Simulation summary

Q: What does DFT-HSE06 give for the Mg_Ga–Mn_Ga center in gallium nitride (GaN) (charge 0, spin 3/2, about Cs symmetry, nucleus: Ga with 4 N at 1.93 to 2.01 Å, 3.18 Å from the atom with the most spin)?
A: The ⁶⁹Ga quadrupole coupling constant is 18.9 MHz, the asymmetry of the EFG tensor is 0.07, the Voronoi atomic spin population ρ is 0.005 electrons, the s-orbital spin population in the atom's PAW sphere is 0.003 electrons, the spin-up minus spin-down p occupation in the atom's PAW sphere is 0.003 electrons and the d-orbital spin population in the atom's PAW sphere is -0.001 electrons.